Simulation summary

At the r2SCAN+rVV10 level, a C atom (bonded to 3 H and C; one of 2 alike) of intact adsorbed Hf(MeCp)2Me(OMe) on Ru(0001), with a quarter layer of O in hcp hollows (2×2) (coverage 0.57 per nm²) (remark: at best metastable, as a reacted form is lower) shows a smallest bond length d(C–H) of 1.09 angstrom, a longest C–H bond length of 1.12 angstrom, a d(C–C) of 1.48 angstrom and a Δz above the uppermost heavy atom of the adsorbate-free surface of 1.7 angstrom. According to r2SCAN+rVV10, a C atom (in C4H12N2Si; bonded to 3 H and N; one of 4 alike) of the adsorbed product of the step N-SiH(NMe2)2* + H → N-Si(NMe2)2* + H2 (earlier: SiH(NMe2)3 binds at N-H and loses NMe2 as HNMe2) on β-Si3N4(0001) surface with 6.0 NH2 and 6.0 NH groups per nm² (surface concentration Γ = 0.67 nm⁻²) (remark: the product may have lower forms) has a smallest bond length d(C–H) of 1.09 angstrom, a longest C–H bond length of 1.10 angstrom, a r(C-N) of 1.45 angstrom and a Δz above the uppermost heavy atom of the adsorbate-free surface of 2.5 angstrom.